Computed values

HSE06 hybrid DFT run on InGa₃Sn₃ in #176 finished: calculated E_g = 0.00 eV
HSE06 hybrid DFT run on Ca₂CuIrN₂ in #47 finished: calculated E_g = 0.00 eV
HSE06 hybrid DFT run on OsSbS in #14 finished: calculated E_g = 1.91 eV [expt.: band gap 1.2 eV (thermal gap, from data above 700 K, resistivity vs temperature)]
r2SCAN meta-GGA run on YbMn₂As₂ in #164 finished: calculated E_g = 0.00 eV
r²SCAN+U run on Rb₃PbMn₂F₉ in #164 finished: calculated E_g = 4.14 eV
HSE06 hybrid DFT run on TlPbDyCl₆ in #163 (remark: 4f levels left out) finished: calculated E_g = 4.99 eV
r2SCAN meta-GGA run on Ba₆Au₃F in #36 finished: calculated E_g = 0.00 eV
HSE06 hybrid DFT run on C₅H₇N₅O₂S in #14 finished: calculated E_g = 4.13 eV
HSE06 hybrid DFT run on CaLaCuGaO₅ in #8 finished: calculated E_g = 3.13 eV
HSE06 hybrid DFT run on Y₃TaO₇ in #1 finished: calculated E_g = 5.10 eV
r2SCAN meta-GGA run on TaCo₂Ir in #123 finished: calculated E_g = 0.00 eV
HSE06 hybrid DFT run on Pd₆Pt₂Sn in #12 finished: calculated E_g = 0.00 eV